DFT results

r2SCAN+rVV10 gives BaPb3S4 (space group Pm-3m) an E_f of -1.1 eV atom⁻¹.

DFT (r2SCAN) gives Y5Ir3 (space group P63/mcm) an RMS Fermi velocity vF,rms of 2.63 10⁵ m/s.